Simulation summary

[r²SCAN] polar Pca2₁ Hf0.5Zr0.5O2 containing Be on 3.12% of cation sites together with compensating O-site vacancies on 1.56% of O sites, 0 GPa, Zr16Hf15BeO63 quasirandom supercell, single configuration: average low-frequency dielectric constant at constant strain = 23.3, low-frequency dielectric constant along [100], the long axis, at constant strain = 19.9, εb at fixed strain (static) = 25.1, ε33^S (static, polar axis c) = 24.9
[DFT-LDA] polar orthorhombic (Pca21) Hf0.5Zr0.5O2 with Ge on 3.12% of the cation sites and Ti on 3.12% of the cation sites, stress-free, one quasi-random Hf15Zr15GeTiO64 cell: average low-frequency dielectric constant at constant strain = 24.4, low-frequency dielectric constant along [100], the long axis, at constant strain = 20.8, εb at fixed strain (static) = 26.9, ε33^S (static, polar axis c) = 25.3
[GGA-PBEsol] ZrO2 (tetragonal, P42/nmc) with [La] = 12.5% of cation sites, compensating [V_O] = 3.12% of O sites and the dopants filling consecutive cation planes normal to the FE-phase b axis one by one, fully relaxed Zr28La4O62 supercell (remark: the same calculation in r2SCAN+rVV10 missed its lab check; the tetragonal cell is distorted, and is tetragonal only on average): average low-frequency dielectric constant at constant strain = 29.8, minimum principal static dielectric constant (clamped, constant strain) = 25.4, intermediate principal low-frequency dielectric constant at constant strain, ionic plus electronic = 30.3, greatest principal value of the static relative permittivity tensor at zero strain change = 33.6
[r²SCAN+rVV10 with PBEsol's Born charges and ε∞] Ruddlesden-Popper-type Sr3Ti2O7 with barium substituting for 1 of the strontium atoms in 2 formula units, stress-free, space group Cmmm, the ideal Ruddlesden-Popper cell's axes a ≤ b, single domain at 0 K and fixed strain (remark: this method missed its lab check): average total (electronic + ionic) dielectric constant = 135, static k-value in the a direction = 188, static permittivity εb = 188, static εr along c = 28.9
[r²SCAN+rVV10] polar Pca2₁ Hf0.5Zr0.5O2 containing Sc on 6.25% of cation sites together with compensating O-site vacancies on 1.56% of O sites, (111) epitaxial film, +3% biaxial strain, alloy modeled by one Hf15Zr15Sc2O63 SQS (remark: not checked against measurements): average low-frequency dielectric constant at constant strain = 29.3, clamped out-of-plane dielectric constant of the film (static) = 27.9, average high-frequency dielectric constant ε∞ = 4.82, low-frequency dielectric constant along [100], the long axis, at constant strain = 21.4, εb at fixed strain (static) = 30.1, ε33^S (static, polar axis c) = 36.3
[DFT-LDA] perovskite cell of 8 BaTiO3 units with 1 of its titanium atoms replaced by zirconium, zero-stress R3m structure, apc ≤ bpc ≤ cpc, single domain, fixed strain, T = 0 K (remark: the same calculation in r2SCAN+rVV10 missed its lab check; the cell is polar, so this may be a frozen ferroelectric's response): average total (electronic + ionic) dielectric constant = 55.8, static k-value in the a direction = 55.8, static permittivity εb = 55.8, static εr along c = 55.8
[r²SCAN+rVV10] Sc/Mo co-substituted ZrO2 (monoclinic, P21/c) with cation fractions of 6.25% and 3.12%, respectively, 0 GPa, Zr29Sc2MoO64 quasirandom supercell, single configuration: average low-frequency dielectric constant at constant strain = 20.4, minimum principal static dielectric constant (clamped, constant strain) = 16.3, intermediate principal low-frequency dielectric constant at constant strain, ionic plus electronic = 21.4, greatest principal value of the static relative permittivity tensor at zero strain change = 23.4
[r²SCAN] Y-doped, O-deficient tetragonal ZrO2 (P42/nmc) with Y on 6.25% of cation sites and compensating vacancies on 1.56% of O sites, in-plane lattice fixed to the polar phase's (001) plane at +2% biaxial strain, most stable orientation of this phase, one Zr30Y2O63 special quasirandom structure (remark: the same calculation in r2SCAN+rVV10 missed its lab check; the tetragonal cell is distorted, and is tetragonal only on average): average low-frequency dielectric constant at constant strain = 32.6, static relative permittivity perpendicular to the film plane, strain held fixed, 4-fold axis lying in the plane = 32.5, minimum principal static dielectric constant (clamped, constant strain) = 18.5, intermediate principal low-frequency dielectric constant at constant strain, ionic plus electronic = 31.5, greatest principal value of the static relative permittivity tensor at zero strain change = 47.9